LAK on r2SCAN geometries gives an O atom (bonded to 3 Ga at 1.86 to 1.90 Å) in amorphous InGaZnO_x (In/Ga/Zn molar ratio 1/4/1) (quenched sample no. 1, free of defects) (remark: such values missed their lab check; a learned potential made the glass) a ¹⁷O quadrupolar coupling constant C_Q of 4.95 MHz.
rev-vdW-DF2 gives substitutional Nb on the Mo site of freestanding single-layer Janus MoSSe (2H phase) a preferred charge state when the Fermi level lies at the middle of the band gap of -1 e.
PBEsol + Boltzmann transport with a constant relaxation time gives D024 TiPd3 (P63/mmc) (r2SCAN structure) (remark: the same calculation in r2SCAN missed its lab check on Hall coefficients for a constant mean free path) an ordinary low-field Hall coefficient R_H for B ∥ a at 295 K (negative for electrons) of 29.9 ×10⁻¹⁰ m³/C, a 295 K low-field ordinary Hall coefficient (B along c, electrons negative, holes positive) of 45.8 ×10⁻¹⁰ m³/C and a low-field ordinary Hall constant at 295 K, averaged over field directions (positive if hole-like) of 35.2 ×10⁻¹⁰ m³/C.
PBEsol predicts that adsorbed atomic O on the (0001) surface of hexagonal Ru (#194) (unreconstructed vicinal (011̄9) surface, close-packed A-type step (square microfacet), alternating A and B steps, average terrace width 10.5 Å, one O per 8.1 Å of step length, O in an fcc hollow site at the step, bound to 1 step-edge and 2 terrace Ru atoms) (remark: not checked against measurements; on a coarse k-mesh; may be a saddle) has a relative energy (lowest-energy step site set to zero) of 0.53 eV.
r2SCAN ΔSCF on r2SCAN+rVV10 geometries predicts that a surface O atom (bonded to 3 Al; 3.0 Å below the adsorbate-free surface's top heavy atom) beside intact adsorbed AlMe2Cl on OH-terminated amorphous Al₂O₃ (7.2 OH nm⁻²) (adsorbate coverage of 0.90 per nm²) (remark: its lab check passed, but had no case like this; one small patch, and a learned potential made the glass; the surface is metastable, as it has a lower form; a bond of the surface opens) has an E_B(O 1s) (adsorbate-free surface E_vac = 0, calibrated to one experimental line) of 535.59 eV, a ΔBE(O 1s) vs. the substrate peak of -0.44 eV, an initial-state term of ΔE_B(O 1s) relative to the substrate line of -0.63 eV and a screening component of the substrate-referenced oxygen 1s binding-energy shift of 0.19 eV.
scalar-relativistic MP2 gives an isolated Pt⁰–Hg⁰ atom pair (lowest state found, impact parameter b = 0, vs. E_cm) (remark: not checked against measurements; lacks spin-orbit coupling, which matters here) a minimum approach distance at an energy of 1 eV of 2.058 Å, a minimum approach distance at an energy of 3 eV of 1.956 Å, a minimum approach distance at an energy of 10 eV of 1.777 Å, a minimum approach distance at an energy of 30 eV of 1.562 Å and a minimum approach distance at an energy of 100 eV of 1.295 Å.
rev-vdW-DF2 predicts that the surface dissociation step Al(CH₃)Br* + * → Al(CH₃)* + Br* on Al/Sc-terminated Al₃Sc(111) (remark: this method puts whole depositions too far uphill) has a ΔE_r (each adsorbed species calculated separately) of -0.05 eV.
r2SCAN-D4/SMD//B3LYP-D4 gives the reaction in water in which HO₂⁻ retains its O–O bond while cleaving the Ge–Si bond of a GeH₂(SiH₃)-SiH₃ cluster used to model SiGe (3 extra explicit H2O, [etchant] = 1 M, direct route, no adduct) (remark: this method missed its lab check; the change with temperature is unreliable; rough, as its top isn't a saddle; ωB97M-V's barriers for Ge and SiGe are far above those from measured etch rates) a log10 of the per-bond transition state theory rate in s⁻¹ at 80 °C in 1 M etchant of -6.8.
LAK on r2SCAN geometries gives an In atom (bonded to 5 O; to 4 O without the defect; 2.84 Å from the defect) at interstitial H (charge +1; as a hydroxyl; nearest metals Ga at 2.5 Å, Ga at 2.7 Å, In at 2.8 Å, Ga at 3.3 Å and Ga at 3.9 Å) in a-InGaZnO₄ at a low density of 4.75 g/cm³ (remark: such values missed their lab check, which had only other elements; a learned potential made the glass; includes a lasting rearrangement of the glass) a ¹¹⁵In NQCC (C_Q) of 152 MHz.
RPBE//rev-vdW-DF2 predicts that the H-elimination step cyclo[C(CCH)CHCH(O)CHCHCH]* → cyclo[C(CC)CHCH(O)CHCHCH]* + H* on an Mo(111) slab has an intrinsic activation energy of the surface step, from the adsorbed reactant of 0.41 eV.
a mean-field microkinetic model on optB88-vdW//rev-vdW-DF2 (worse than guessing on published processes) predicts that three-reactant thermal ALD of rhodium on the Rh(111) facet, with a RhF₆ dose, then a CH₃CH₂I dose, then a H₂ dose (doses: 10 Pa for 2 s then 100 Pa for 10 s then 100 Pa for 10 s, with 5 s purges) (remark: this model missed its lab check; saturation is unsure, as dense layers rebuild the surface; no growth of Rh; that may be false, as this functional puts deposition too far uphill; the outcome rests on a by-product's vapour pressure, which is very unsure; a gap in growth may be false, as a full layer can jam in the model) has a net areal density of Rh atoms added per cycle at 200 °C of 0.059 atoms/nm².
r2SCAN with semicore states gives a Zn atom (bonded to 4 O at 1.91 to 2.08 Å) (the 3rd highest in coupling of 3 such) in amorphous InGaZnO_x (In/Ga/Zn molar ratio 2/2/1) (quenched sample no. 1, free of defects) (remark: such values missed their lab check; a learned potential made the glass) a ⁶⁷Zn NQCC (C_Q) of -23.3 MHz.
r2SCAN gives an In atom (bonded to 5 O; 1.80 Å from the defect) at an O vacancy (charge +2; the missing O was bonded to 1 In and 2 Ga; nearest metals In at 1.8 Å, Ga at 1.9 Å, Ga at 2.2 Å, Ga at 3.5 Å and Zn at 3.7 Å) in amorphous In-Ga-Zn oxide (In:Ga:Zn = 1:2:1) (remark: not checked against measurements; a learned potential made the glass; includes a lasting rearrangement of the glass; without the cell's charged background, about 0.2 eV higher per unit of positive charge; with the core hole its sign may differ) an In 1s binding energy shift without final-state effects, relative to the In average in the defect-free film of 0.07 eV and an initial-state In 1s core-level shift (CLS) from the same atom's binding energy in the pristine structure of 0.02 eV.
LAK + Boltzmann transport predicts that F-covered NiAl(110) (CsCl structure type), 7.5 F atoms nm⁻², random deposition followed by annealing (averaged over 2 configurations, surface cell area 93 Å²) (remark: the same calculation in r2SCAN missed its lab check on pure metals) has a diffusivity of surface scattering, 1 - p (0 if perfectly specular) of 0.768, a surface-scattering contribution to the resistivity–thickness product per surface, thick-film limit, averaged over current directions of 10.69 μΩ cm nm, a one surface's contribution to (ρ − ρ_0)d in a thick film with current along [001] of 7.54 μΩ cm nm and a one surface's contribution to (ρ − ρ_0)d in a thick film with current along [11̄0] of 13.84 μΩ cm nm.
r2SCAN+rVV10 predicts that brookite TiO2 with 4 Al for Ti and 4 Sb for Ti in 8 formula units (lowest arrangement found, stress-free, space group Pca21) (remark: not checked against measurements; the brookite cell's phonons weren't tested) has an average distance from Sb to its bonded neighbors of 1.979 Å, a Sb effective coordination number of 5.9, an average distance from Al to its bonded neighbors of 1.904 Å and an Al effective coordination number of 5.9.
DD-r2SCAN predicts that the V_O–V_O complex in ferroelectric orthorhombic HfO₂ (global-minimum configuration found for each charge state) (remark: not checked against measurements) has a minimum principal component of the elastic dipole tensor for q = 0 (positive = expansive) of -9.8 eV, an intermediate eigenvalue of the elastic dipole tensor in charge state 0 (positive for lattice expansion) of -4.5 eV and a maximum eigenvalue of the elastic dipole tensor P_ij for q = 0 (positive = expansive) of -3.1 eV.
HSE06 gives the point defect Pt_Si in Si (charge +1, spin 1/2, about C3v symmetry, nucleus: Si with 3 Si at 2.35 to 2.36 Å and 1 Pt at 2.37 Å, with the most spin) (remark: the isotropic part lacks core polarization) a smallest-magnitude principal value of the ²⁹Si hyperfine tensor of -52.2 MHz, a ²⁹Si principal hyperfine coupling constant (intermediate in magnitude) of -52.2 MHz and a ²⁹Si principal hyperfine coupling constant of largest magnitude of -139 MHz.
r2SCAN-D4//ωB97X-D3(BJ) predicts that the gas-phase dissociative electron attachment e⁻ + Mo(NtBu)Br → Mo(NtBu) + Br⁻ (remark: not checked against measurements; a ground state's spin is unsure) has an E_th (thermochemical, 0 K) of 1.54 eV.
PBEsol predicts that GaN (P63mc) (wurtzite structure, in shear on (10-10) along [0001], other stresses relaxed) (remark: past the first instability in r2SCAN) has a Cauchy shear stress τ under 35% shear deformation of 25.7 GPa and a Cauchy shear stress τ under 35.9% shear deformation of 25.7 GPa.
HSE06 on r2SCAN+rVV10 geometries gives a freestanding (101)-oriented tetragonal Hf₀.₅Zr₀.₅O₂ (P42/nmc) thin film with a thickness of 2 cation layers (indexed with a = 3.6 Å, b = 3.6 Å, c = 5.2 Å, alternating Hf/Zr layers, coverage of 4 H₂O per 45 Å² surface cell on each side) (remark: not checked against measurements; sensitive to the arrangement of H; the k-mesh can miss a band edge) an electron affinity (EA) based on the bulk conduction band edge, averaged over the top and bottom surfaces of 0.73 eV.
r2SCAN+rVV10 predicts that the reaction C11H19O2* + H* → Hthd at a full inhibitor layer of 2,2,6,6-tetramethyl-3,5-heptanedione (enol) (bound by Hthd + NH2* → C11H19O2* + NH3; 1.7 per nm²) on amorphous Si₃N₄ with surface densities of 4.3 NH₂ and 4.3 NH per nm² (lateral cell area: 1.16 nm²) (remark: this method missed its lab check on layers' densities and losses; its edge-sharing tetrahedra may be unusually reactive; one patch of a glass that a learned potential made; the slab has a lower form) has a reaction energy ΔE, products fully separated of 3.96 eV.
r2SCAN+rVV10 predicts that wurtzite GaN with 16.7% Ca and 8.33% Ta on the cation sublattice (zero stress, one Ga₃₆Ca₈Ta₄N₄₈ SQS supercell, coherent switching path through the planar layered-hexagonal structure) (remark: this method missed its lab check; real films switch at far lower fields) has a forward-switching intrinsic E_c, from the steepest gradient of the energy–polarization path of 33.6 MV/cm and a backward-switching intrinsic E_c, from the steepest gradient of the energy–polarization path of 30.9 MV/cm.
r2SCAN predicts that Sn at the Cu(111)/α-Al₂O₃(0001) coincidence interface with O-terminated α-Al₂O₃ (on the most open Cu position, 1 solute per 0.72 nm², 13:4 surface-cell ratio, 13.9° in-plane rotation, Al₂O₃ under -4.2% and -4.2% strain) (remark: not checked against measurements; an idealized interface, with no sites tried inside the Al2O3; the host has moments that may be an artifact) has a solute binding energy relative to a substitutional site in bulk Cu, negative if bound of -0.20 eV.
r2SCAN predicts that P on the Sc site at the coincidence interface between Al₃Sc(111) and N-terminated TaN(0001) in the WC structure (on the most open Sc position, 1 solute per 0.87 nm², 1:4 surface-cell ratio, 0° in-plane rotation, TaN under -1.6% and -1.6% strain) (remark: not checked against measurements; an idealized interface, with no sites tried inside the TaN) has a segregation energy relative to a substitutional site in bulk Al₃Sc (negative = favorable segregation) of -0.70 eV.
HSE06 predicts that the hydrogen interstitial (H_i) in the vicinity of the interface between HfO₂/SiO₂ and Si₀.₇₅Ge₀.₂₅(001) coherently strained to silicon (1.6 Å into the amorphous SiO2 from interface 4, the lower (001) face of Si0.75Ge0.25 against SiO2, bonded to 1 O at charge +1, bonded to 1 Si at charge -1, Fermi level at the VBM of Si0.75Ge0.25, against H2 molecules) (remark: one site in one model; probably a metastable form; the H stays a proton, with its electrons on the stack's own atoms; not checked against measurements) has a formation energy of the defect with charge q = 0 of 1.73 eV.
ωB97M-V//ωB97X-D3(BJ) predicts that the unimolecular decomposition of WF₃Cl₃(g) to WF₃Cl₂(g) and Cl(g) (remark: not checked against measurements) has a BDE at 0 K of 2.45 eV.
HSE06 on r2SCAN geometries predicts that an In atom (neighbours O at 2.08, 2.09, 2.14, 2.19 and 2.43 Å; nearest metal Ga at 3.33 Å; 3.09 Å from the defect) at interstitial H (charge 0; as H on metal; nearest metals Ga at 2.1 Å, Ga at 2.2 Å, Ga at 2.9 Å, Ga at 2.9 Å and In at 3.1 Å) in a-In-Ga-O (cation ratio In:Ga = 1:5) (remark: a learned potential made the glass; the structure isn't a minimum in HSE06; this form is never the stable one in HSE06) has a N_s↑ − N_s↓ in the atom's PAW sphere of -0.002 electrons, an atomic p spin population (PAW sphere) of -0.002 electrons and a spin-up minus spin-down d occupation in the atom's PAW sphere of 0.000 electrons.
PBEsol gives wurtzite GaN with 4.17% Sr and 4.17% Ti on the cation sublattice (cell and ions relaxed to zero stress, one Ga₄₄Sr₂Ti₂N₄₈ SQS cell, single ferroelectric domain) (remark: the same calculation in r2SCAN+rVV10 missed its lab check) a piezoelectric modulus d33 of 3.5 pm/V, a piezoelectric modulus d31 of -1.7 pm/V, a piezoelectric modulus d15 of -3.6 pm/V and an effective thin-film piezoelectric constant d33,f, clamped in plane, along c of 2.44 pm/V.
PBEsol + Boltzmann transport with a constant mean free path gives rhombohedral LuAu₃Al₇ (#167) (cell and coordinates from the r²SCAN meta-GGA) (remark: the same calculation in r2SCAN missed its lab check; so anisotropic that a polycrystal's value can lie far from the mean) an ordinary low-field Hall coefficient R_H for B ∥ a at 295 K (negative for electrons) of 10.9 ×10⁻¹⁰ m³/C, a 295 K low-field ordinary Hall coefficient (B along c, electrons negative, holes positive) of 5.25 ×10⁻¹⁰ m³/C and a low-field ordinary Hall constant at 295 K, averaged over field directions (positive if hole-like) of 9.03 ×10⁻¹⁰ m³/C.
ωB97M-V//r2SCAN+rVV10 predicts that the reaction O-SiMe2(NMe2)* + N2H4 → O-SiMe2(NHNH2)* + HNMe2 (co-reactant's ligand exchange; following O-H* + SiMe2(NMe2)2 → O-SiMe2(NMe2)* + HNMe2; the grafted Si is bonded to one O of the surface) on hydroxylated (101) surface of α-cristobalite SiO₂, 4.9 OH nm⁻², all single silanols (1.63 nm² slab cell) (remark: r2SCAN+rVV10 missed its lab check on barriers; a higher saddle may lie on the way) has an energy barrier measured from the adsorbed state of 1.31 eV, an energy of the transition state above the separated reactants of 0.52 eV and a barrier for the back reaction of the adsorbed products of 0.67 eV.
PBEsol predicts that In-substituted wurtzite GaN (8.33% cation-site substitution) ((0001) film, ε_xx = ε_yy = 0%, single SQS cell (Ga₄₄In₄N₄₈)) (remark: not checked against measurements) has an a of 3.212 Å and a unit-cell edge c of 5.229 Å.
PBEsol on r2SCAN+rVV10 geometries gives a freestanding (111)-oriented ZrO₂ thin film 5 cation layers thick, cut from the ferroelectric orthorhombic Pca2_1 phase (c-axis polarization, per 46 Å² cell: 1 extra Cl⁻ on the positive side, 1 extra H⁺ on the negative side) (remark: not checked against measurements; sensitive to the arrangement of H) an electron potential energy in vacuum outside the positive polar surface minus that outside the negative one of 1.21 eV.